Computed values

When Ga6AlInSe4S4 in Cm is calculated with HSE06+D3(BJ) (remark: doubtful: it includes the strain energy of another functional's geometry), the ΔE_mix vs. P3m1 Ga3AlSe2S2 and P3m1 Ga3InSe2S2 is -6.467 meV atom⁻¹.